Simulation summary

Mo2O5 in Pmmn by r2SCAN+U+rVV10 → electron m* (∥ a) 0.40 mₑ, effective mass of electrons along the crystallographic c axis 0.73 mₑ, electron m* (∥ b) 47 mₑ
F1 Na3 O4 W1 in Pnma by DFT-r2SCAN → electron m* (∥ b) 0.60 mₑ, effective mass of electrons along the crystallographic c axis 0.62 mₑ, electron m* (∥ a) 0.71 mₑ
Ca3 I8 Na2 in C2/m by r2SCAN+rVV10 → electron effective mass perpendicular to the ab plane 0.75 mₑ, electron m* (∥ b) 0.96 mₑ, electron m* (∥ a) 5.5 mₑ
Ca1 F1 Mg1 Nb1 O4 in C2/c by DFT-r2SCAN → electron effective mass at 5° from the c axis 0.62 mₑ, m_e* (5° from a*) 0.88 mₑ, electron m* (∥ b) 0.91 mₑ